Simulation summary

Q: What does LAK on r²SCAN geometries give for an O atom (of a hydroxyl; neighbours Zn at 1.98 Å (which has 4 O), Zn at 2.00 Å (4 O), In at 2.20 Å (5 O); H at 1.007 Å; 1.01 Å from the defect) at interstitial H (charge +1; as a hydroxyl; nearest metals Zn at 2.4 Å, Zn at 2.4 Å, In at 2.6 Å, Ga at 2.7 Å and In at 2.9 Å) in amorphous In-Ga-Zn oxide (In:Ga:Zn = 5:1:6) (remark: such values missed their lab check; a learned potential made the glass)?
A: The quadrupole coupling C_Q of ¹⁷O is -3.68 MHz and the field-gradient asymmetry η is 0.60.